Calculated properties

r2SCAN run on (321) twin boundary in rutile TiO2 (remark: not checked against measurements) finished: ideal brittle fracture energy of the perfect lattice on the GB planes = 2.04 J/m^2
r²SCAN-D4//ωB97X-D3(BJ) run on gaseous MoCl2(CO), name: carbonyldichloromolybdenum (remark: a ground state's spin is unsure) finished: electronic energy of the S = 1 state relative to the S = 2 state = 0.00 eV
RPBE-D3//r²SCAN+rVV10 run on ZnEt2 adsorbed on chlorinated monoclinic HfO2(-111), with 2.3 terminal Cl and 6.9 bridging Cl per nm², molecularly adsorbed at 0.76 per nm² (remark: not checked against measurements) finished: binding energy to the surface (negative if bound) = -0.53 eV
HSE06 (partly with r²SCAN force constants) + T-matrix and Boltzmann transport run on zinc-blende aluminum phosphide (F-43m), B dopant on a P site (B_P), defects of charge -2 at 1 × 10²⁰ cm⁻³, no scattering by free electrons or holes (remark: the same calculation in r2SCAN missed its lab check on dopants that give free carriers; the defect's scattering is probably a little low) finished: average phonon-defect scattering rate at 1 THz = 0.027 ns⁻¹, average phonon-defect scattering rate at 1.5 THz = 0.16 ns⁻¹, average phonon-defect scattering rate at 2 THz = 0.50 ns⁻¹, average phonon-defect scattering rate at 3 THz = 2.5 ns⁻¹, average phonon-defect scattering rate at 4 THz = 16 ns⁻¹, average phonon-defect scattering rate at 6 THz = 56 ns⁻¹
r²SCAN-D4//ωB97X-D3(BJ) run on the gas-phase dissociative ionization e⁻ + TiCp(OMe) → Ti(OMe) + Cp⁺ + 2 e⁻ (remark: not checked against measurements; a ground state's spin is unsure) finished: 0 K thermochemical threshold energy = 12.65 eV
r²SCAN on r²SCAN+rVV10 geometries run on bare RuAl(110), intact adsorbed HCHO, coverage 1.00 per nm² finished: post-adsorption work function φ = 4.60 eV
ωB97M-V//PBE0-D3(BJ) run on the gas-phase reaction ZnCl(NiPr2) → ZnHCl + iPrN=CMe2 (remark: not checked against measurements) finished: ΔrH(298 K) = 78.4 kJ/mol, Gibbs free energy of reaction at 298 K and 1 bar = 30 kJ/mol, Gibbs free energy of reaction at 500 K and 1 bar = -4 kJ/mol, Gibbs free energy of reaction at 700 K and 1 bar = -39 kJ/mol
r²SCAN on r²SCAN+rVV10 geometries run on a free-standing (101) film of 8 cation layers cut from polar orthorhombic (Pca21) ZrO2, polar axis c, with 2 × (OH⁻ added on the positive face and H⁺ added on the negative face) per 37 Å² cell (remark: not checked against measurements; includes the effect of the field from its faces' net charge; it may have no barrier to the lower form; only metastable) finished: slab energy in excess of the bulk crystal and free H2O at 0 K, divided by the total area of both surfaces = 0.985 J/m^2, ΔE vs. bulk m-phase (P21/c) and free H2O at 0 K = 335.1 meV per cation, H2O adsorption energy per pair of charges placed on the faces, relative to the clean slab (negative if exothermic) = -2.119 eV